When Sn3Bi2 (Pn-3m) (at 2 GPa) is calculated with LDA (remark: doubtful: the k-mesh, or the interpolation on it, may be too coarse), the average DOS within approximately ±0.2 eV of the Fermi level is 0.310 states/eV per atom.

We ran SCAN on MnWAl₂ (#123) and found that its average DOS within approximately ±0.2 eV of the Fermi level is 0.422 states/eV per atom, its Fermi-surface average of v_F is 4.221 10⁵ m/s, its degree of spin polarisation around E_F is -26.09 % and its largest local spin magnetic moment μ_spin is 3.276 Bohr magnetons.

We ran PBEsol on PbSnO₂S (#123) (on the lattice of BaSnO2S) (remark: doubtful) and found that its average DOS within approximately ±0.2 eV of the Fermi level is 0.100 states/eV per atom.

When MgTiCl₃ (#63) (on the lattice of MgZrCl3) is calculated with PBE, the average DOS within approximately ±0.2 eV of the Fermi level is 0.573 states/eV per atom, the degree of spin polarisation around E_F is 74.44 % and the largest local spin magnetic moment μ_spin is 1.859 Bohr magnetons.

We ran LDA on monoclinic Cr₃Se₄ (-2% uniaxial strain along [010]) and found that its average DOS within approximately ±0.2 eV of the Fermi level is 0.419 states/eV per atom, its degree of spin polarisation around E_F is 13.53 %, its largest local spin magnetic moment μ_spin is 3.325 Bohr magnetons, its ΔE vs. the undeformed cell is 2.517 meV/atom and its stress along the uniaxial loading direction (positive for tension) is -2.247 GPa. Experiment gives unstrained Cr3Se4 (C2/m) an ordered moment of 4 μB (for Cr, 4.2 K, Cr I site).

We ran PBEsol on NdVO₃ (#221) (at 6 GPa) and found that its average DOS within approximately ±0.2 eV of the Fermi level is 1.455 states/eV per atom, its degree of spin polarisation around E_F is 73.69 % and its largest local spin magnetic moment μ_spin is 3.162 Bohr magnetons.

We ran PBEsol on epsilon-TiH2 (I4/mmm) (-0.8% biaxial strain in the (001) plane) and found that its average DOS within approximately ±0.2 eV of the Fermi level is 0.446 states/eV per atom, its Fermi-surface average of v_F is 2.201 10⁵ m/s, its ΔE vs. the undeformed cell is 0.604 meV/atom and its average in-plane stress (tensile positive) is -1.003 GPa.

We ran PW91 on CoCuNi (P3m1) (on the lattice of CoPdNi) and found that its average DOS within approximately ±0.2 eV of the Fermi level is 1.217 states/eV per atom, its Fermi-surface average of v_F is 2.690 10⁵ m/s, its degree of spin polarisation around E_F is -71.12 % and its largest local spin magnetic moment μ_spin is 1.767 Bohr magnetons.